Simulation summary

Q: What does r²SCAN+rVV10 give for the reaction MoCl5 → MoCl4* + Cl* (opening one of the surface's Si-Si bonds) on Si(100)-2×1:H, with a single H on every dimer atom (1.18 nm² periodic slab model)?
A: The length of the new Mo-Si bond in the product is 2.47 Å and the length of the new Cl-Si bond in the product is 2.07 Å.